First-principles data

TiCoNi2 in P4/mmm, -2% biaxial strain in the (001) plane | SevenNet-l3i5 (machine-learned potential) | cell volume per atom 11.5 Å³ per atom